{"formula": "polar orthorhombic (Pca21) Hf0.5Zr0.5O2", "case": "Hf16Zr16O64 SQS (one configuration), (011) film, in-plane strain +1% biaxial, single domain, long axis labelled 1, polarization axis labelled 3 with its sense taken from the fluorite parent", "xc": "LDA", "remark": "not checked against measurements", "elastic constant C44 [GPa]": 91, "elastic constant C55 [GPa]": 92, "elastic constant C66 [GPa]": 132}
{"formula": "polar orthorhombic (Pca21) ZrO2", "case": "(111) thin film under -3% epitaxial strain, equal biaxial, single-domain, Cartesian 1 along the longest lattice vector, 3 along +P with fluorite as the zero of polarization", "xc": "PBEsol", "remark": "not checked against measurements", "elastic constant C44 [GPa]": 85, "elastic constant C55 [GPa]": 96, "elastic constant C66 [GPa]": 133}